When KGaO2 (P212121) is calculated with HSE, the calculated min. direct gap is 4.92 eV.
When Fe9Co3O16 (No. 3) is calculated with r2SCAN+U, the calculated min. direct gap is 0.91 eV.